DFT results

| Compound | System | Method | Remark | Result |
|---|---|---|---|---|
| amorphous indium germanium zinc tin oxide (In$_{0.49}$Ge$_{0.29}$Zn$_{0.14}$Sn$_{0.08}$O$_{1.615}$) | - | r2SCAN+rVV10 | a learned potential made the glass | density 6.017 g/cc; Young modulus 97.207 GPa; average cation coordination number 5.123; average nearest-neighbor bond length 2.037 Å; formation energy relative to the pure elements -1.752 eV/atom |
| amorphous SiBON (30.9 at.% Si, 10.9 at.% B, 18.6 at.% O and 39.6 at.% N) | - | r2SCAN with HSE06's shift | a learned potential made the glass | calculated band gap energy by the Tauc method 4.908 eV; RI at 633 nm 1.862 |
| amorphous Zr57Ba33Ti10 oxide | - | r2SCAN+rVV10 | a learned potential made the glass | density 5.14 g/cc |
| amorphous Se-As-Sb (17 at.% As and 13 at.% Sb, balance Se) | - | r2SCAN+rVV10 | a learned potential made the glass | mean Z*_As 1.87 e; mean Z*_Sb 3.00 e; mean Z*_Se -1.00 e |
| amorphous TeO$_{2}$ | vacancy on the O site, site mean, ε$_{F}$ = ε$_{VBM}$, chemical potential taken from the total energy of the O$_{2}$ molecule | r2SCAN meta-GGA | the same calculation in HSE06 failed its lab check; a learned potential made the glass | E$_{form}$ for charge state +2 -1.06 eV; E$_{form}$ for charge state +1 0.90 eV; E$_{form}$ for charge state 0 2.03 eV; E$_{form}$ for charge state -1 4.44 eV; E$_{form}$ for charge state -2 6.09 eV |
| amorphous magnesium aluminum silicon oxide (Mg$_{0.52}$Al$_{0.35}$Si$_{0.13}$O$_{1.305}$) | - | a learned potential | - | density 2.839 g/cc; number of atoms per unit volume 84.545 atoms/nm³; average cation coordination number 4.499 |
| amorphous Ga$_{2}$ZnO$_{4}$ | - | r2SCAN+rVV10 | a learned potential made the glass; this method failed its lab check; its conductivities tend to be low | Allen–Feldman thermal conductivity κ$_{AF}$ at 300 K 0.828 W/(m K); thermal diffusivity α at 300 K 0.317 mm²/s |
| amorphous Ge-Se-Te-As (30 at.% Se, 26 at.% Te and 10 at.% As, balance Ge) | - | r2SCAN+rVV10 | a learned potential made the glass | specific heat capacity in the harmonic approximation at 500 K 0.275 J/g·K; specific heat capacity in the harmonic approximation at 600 K 0.277 J/g·K |